Calculated properties

Q: What does ωB97X-D3(BJ) give for gaseous HfCl2(OMe) (name: dichloro(methoxo)hafnium)?
A: The q<sub>Hirshfeld</sub>(Hf) is 0.61 e, the Hirshfeld partial charge on each chlorine atom is -0.23 e, the Hirshfeld fragment charge of CH3O is -0.16 e, the Hirshfeld N<sub>α</sub> − N<sub>β</sub> for the Hf atom is 0.95, the Hirshfeld atomic spin population of each Cl is 0.02 and the Hirshfeld spin population on the methoxy ligand is 0.01.

Task: estimate the ωB97X-D3(BJ) result for gaseous Hf(tBu)Cl3 (name: (tert-butyl)trichlorohafnium).
Answer: q<sub>Hirshfeld</sub>(Hf) 0.65 e, tBu group charge (Hirshfeld) -0.08 e and Hirshfeld partial charge on each chlorine atom -0.19 e

Task: estimate the ωB97X-D3(BJ) result for gaseous HfCl3(NH2)⁺ (doublet, cation of: amidotrichlorohafnium).
Answer: q<sub>Hirshfeld</sub>(Hf) 0.82 e, Hirshfeld partial charge on each chlorine atom -0.07 e, sum of Hirshfeld atomic charges in the amido ligand 0.41 e, Hirshfeld N<sub>α</sub> − N<sub>β</sub> for the Hf atom 0.03, Hirshfeld atomic spin population of each Cl 0.03 and Hirshfeld spin population of the amido group 0.93

Q: What does ωB97X-D3(BJ) give for gaseous HfCpMe3⁻ (doublet, anion of: (cyclopentadienyl)trimethylhafnium) (remark: the ion is at best metastable)?
A: The q<sub>Hirshfeld</sub>(Hf) is 0.48 e, the Hirshfeld partial charge on the cyclopentadienyl (Cp) ligand is -0.41 e, the charge per CH3 ligand (Hirshfeld) is -0.35 e, the Hirshfeld N<sub>α</sub> − N<sub>β</sub> for the Hf atom is 0.60, the Hirshfeld spin population on the Cp ligand is 0.29 and the Hirshfeld spin population on each methyl ligand is 0.04.

Q: What does ωB97X-D3(BJ) give for gaseous HfCl3(OtBu) (name: (tert-butoxo)trichlorohafnium)?
A: The q<sub>Hirshfeld</sub>(Hf) is 0.69 e, the Hirshfeld partial charge on each chlorine atom is -0.20 e and the Hirshfeld charge on the tert-butoxide ligand is -0.09 e.

Q: What does ωB97X-D3(BJ) give for gaseous Hf(OMe)4(OH2) (name: aquatetramethoxohafnium)?
A: The q<sub>Hirshfeld</sub>(Hf) is 0.80 e, the minimum Hirshfeld fragment charge q(OMe) of one methoxo ligand is -0.25 e, the most positive Hirshfeld (stockholder) charge on a coordinated methoxy group is -0.21 e and the Hirshfeld charge on the aqua ligand is 0.16 e.

Task: estimate the ωB97X-D3(BJ) result for gaseous HfF4(CO) (name: carbonyltetrafluorohafnium).
Answer: q<sub>Hirshfeld</sub>(Hf) 0.93 e, lowest F Hirshfeld atomic charge -0.28 e, max. Hirshfeld charge on one F atom -0.27 e and total Hirshfeld charge of the carbon monoxide ligand 0.17 e

Task: estimate the ωB97X-D3(BJ) result for gaseous HfCl2(OtBu)⁺ (singlet, cation of: (tert-butoxo)dichlorohafnium).
Answer: q<sub>Hirshfeld</sub>(Hf) 1.10 e, Hirshfeld partial charge on each chlorine atom -0.09 e and Hirshfeld charge on the tert-butoxide ligand 0.07 e

Q: What does ωB97X-D3(BJ) give for gaseous HfS2⁺ (doublet, cation of: hafnium disulfide)?
A: The q<sub>Hirshfeld</sub>(Hf) is 1.12 e, the Hirshfeld partial charge on each sulfur atom is -0.06 e, the Hirshfeld N<sub>α</sub> − N<sub>β</sub> for the Hf atom is -0.07 and the Hirshfeld atomic spin population of each S is 0.53.

Q: What does ωB97X-D3(BJ) give for gaseous Hf(MeCp)⁻ (triplet, anion of: (methylcyclopentadienyl)hafnium) (remark: a ground state's spin is unsure; more diffuse functions might bind the anion more)?
A: The q<sub>Hirshfeld</sub>(Hf) is -0.39 e, the Hirshfeld partial charge of the methylcyclopentadienyl (MeCp) ligand is -0.61 e, the Hirshfeld N<sub>α</sub> − N<sub>β</sub> for the Hf atom is 1.41 and the Hirshfeld spin population of the methylcyclopentadienyl group is 0.59.

Q: What does ωB97X-D3(BJ) give for gaseous HfH4⁺ (doublet, rearranged, cation of: hafnium tetrahydride)?
A: The q<sub>Hirshfeld</sub>(Hf) is 1.04 e, the lowest H Hirshfeld atomic charge is -0.12 e, the max. Hirshfeld charge on one H atom is 0.10 e, the Hirshfeld N<sub>α</sub> − N<sub>β</sub> for the Hf atom is 0.94, the minimum Hirshfeld atomic spin population ρ<sub>s</sub>(H) is 0.01 and the max. Hirshfeld spin on any one H atom is 0.03.

Q: What does ωB97X-D3(BJ) give for gaseous HfCl3(NEt2)⁺ (doublet, cation of: trichloro(diethylamido)hafnium)?
A: The q<sub>Hirshfeld</sub>(Hf) is 0.74 e, the Hirshfeld partial charge on each chlorine atom is -0.10 e, the net Hirshfeld charge on the diethylamide ligand is 0.56 e, the Hirshfeld N<sub>α</sub> − N<sub>β</sub> for the Hf atom is 0.04, the Hirshfeld atomic spin population of each Cl is 0.01 and the diethylamido ligand spin population (Hirshfeld) is 0.94.